DFT results

Na4AgCl5 (Immm, #71) | r2SCAN meta-GGA | electron effective mass m* 0.48 m_e
Ta9O21(PO4) (I-4, #82) | r2SCAN meta-GGA | electron effective mass m* 1.40 m_e
Li2AgInCl6 (R3, #146) | r2SCAN meta-GGA | electron effective mass m* 0.57 m_e
TbNbO4 (C2/c) | r2SCAN meta-GGA | electron effective mass m* 1.80 m_e
NaInSnSe4 (I-4, #82) | r²SCAN+rVV10 | electron effective mass m* 0.31 m_e
Na2SrBe2F8 (R-3m) | r2SCAN meta-GGA | electron effective mass m* 0.57 m_e
BaIrCl6 (C2/c, #15) | r²SCAN+rVV10 | electron effective mass m* 28.00 m_e
Na6CrCl8 (I4/mmm) | r²SCAN+U | electron effective mass m* 5.40 m_e
NiFe(PO4)2 (R3) | r²SCAN+U | electron effective mass m* 8.20 m_e
V2Se3 (P21/m, #11) | HSE06 hybrid DFT | electron effective mass m* 1.40 m_e
ordered Cs0.5Na0.5VO3 (C2/c, #15) | r2SCAN meta-GGA | electron effective mass m* 4.20 m_e
BaRuO5 (R-3c, #167) | r2SCAN meta-GGA | electron effective mass m* 6.00 m_e